r2SCAN gives KN7P4 in Pmn2_1, #31 an electron density of states mass of 2.8 m_e, an effective density of conduction states at 300 K of 1.2e+20 per cm³, a distance to the next conduction band of 0.04 eV, a hole mass of 3.8 m_e, a hole density of states mass of 7.7 m_e and an effective density of valence states at 300 K of 5.4e+20 per cm³.

r²SCAN+rVV10 gives C6H18N8O6S2 in P-1, #2 an electron density of states mass of 2.4 m_e, an effective density of conduction states at 300 K of 9.4e+19 per cm³, a distance to the next conduction band of 0.46 eV, a hole mass of 20 m_e, a hole density of states mass of 16 m_e and an effective density of valence states at 300 K of 1.6e+21 per cm³.

r2SCAN gives NaO5TiV in C2/c, #15 an electron density of states mass of 1.3 m_e, an effective density of conduction states at 300 K of 3.8e+19 per cm³, a distance to the next conduction band of 0.32 eV, a hole mass of 2.9 m_e, a hole density of states mass of 7.4 m_e and an effective density of valence states at 300 K of 5.1e+20 per cm³.

r2SCAN gives BaTc2F11 in I4/mcm an electron density of states mass of 19 m_e, an effective density of conduction states at 300 K of 2.1e+21 per cm³, a distance to the next conduction band of its spin of 0.02 eV, a hole density of states mass of 17 m_e, an effective density of valence states at 300 K of 1.8e+21 per cm³ and a distance to the next valence band of its spin of 0.00 eV.